## silver zinc gallium sulfide (AgZnGaS3) (space group Cm, #8)
DD-r2SCANH with spin-orbit coupling results
excess of the least direct gap over the band gap by DD-r2SCANH: 0.05 eV

## barium cadmium oxide (BaCdO2) (space group Pnma, #62)
DD-r2SCANH with spin-orbit coupling results
excess of the least direct gap over the band gap by DD-r2SCANH: 0.11 eV

## X2-Lu2SiO5 (space group C2/c, #15)
DD-r2SCANH with spin-orbit coupling results
excess of the least direct gap over the band gap by DD-r2SCANH: 0.00 eV

## Ba2La3Ti3NbO15 (space group P3c1, #158)
DD-r2SCANH with spin-orbit coupling results
excess of the least direct gap over the band gap by DD-r2SCANH: 0.00 eV

## thortveitite-type Sc2Ge2O7 (space group C2/m, #12)
DD-r2SCANH with spin-orbit coupling results
excess of the least direct gap over the band gap by DD-r2SCANH: 0.02 eV

## CdSiAsP (space group I2_12_12_1, #24)
DD-r2SCANH with spin-orbit coupling results
excess of the least direct gap over the band gap by DD-r2SCANH: 0.00 eV

## C4S2F12 (space group P21/c)
DD-r2SCANH results
excess of the least direct gap over the band gap by DD-r2SCANH: 0.00 eV

## lanthanum gallium oxide (La3GaO6) (space group Cmc2_1, #36)
DD-r2SCANH with spin-orbit coupling results
excess of the least direct gap over the band gap by DD-r2SCANH: 0.13 eV

## MgSb2O4 (space group P42/mbc)
DD-r2SCANH with spin-orbit coupling results
excess of the least direct gap over the band gap by DD-r2SCANH: 0.00 eV

## GeSeS (space group P2_1/c, #14)
DD-r2SCANH with spin-orbit coupling results
excess of the least direct gap over the band gap by DD-r2SCANH: 0.36 eV

## Ca2ZrO4 (space group Pbca)
DD-r2SCANH with spin-orbit coupling results
excess of the least direct gap over the band gap by DD-r2SCANH: 0.11 eV

## In10Si2O19 (space group Pm, #6)
DD-r2SCANH with spin-orbit coupling results
excess of the least direct gap over the band gap by DD-r2SCANH: 0.58 eV